Crystal  Case  Method  Remark  Result
Si(100)-(2×1) with two H atoms per dimer, one at each end  surface Si atom (bonded to 3 Si, and to C of the adsorbate; level with the adsorbate-free surface's top heavy atom) beside reacted C2H4 (turned into C2H5 (with H from the slab, on Si)), at a coverage of 0.85/nm²  r²SCAN ΔSCF on r²SCAN+rVV10 geometries  other products may be lower  core-level Si 2p3/2 binding energy (from the vacuum level of the adsorbate-free surface, calibrated to one measured line) 104.04 eV; core-level Si 2p3/2 binding-energy shift (relative to the substrate's own line) 0.19 eV; initial-state part of the Si 2p3/2 shift (relative to the substrate's own line) -0.05 eV; final-state (screening) part of the Si 2p3/2 shift (relative to the substrate's own line) 0.24 eV
SiO2 (amorphous, dried, strained and exposed Si, free OH: 1.4/nm²)  surface Si atom (bonded to 3 O, and to O of the adsorbate; 1.3 Å below the adsorbate-free surface's top heavy atom) beside reacted AlMe2(OiPr) (inserted into a surface Si-O bond), at a coverage of 0.69/nm²  PBEsol ΔSCF on r²SCAN+rVV10 geometries  its lab check passed, but had no case like this; one small patch, and a learned potential made the glass; the surface is metastable, as it has a lower form; other products may be lower  core-level Si 2p3/2 binding energy (from the vacuum level of the adsorbate-free surface, calibrated to one measured line) 109.14 eV; core-level Si 2p3/2 binding-energy shift (relative to the substrate's own line) 0.57 eV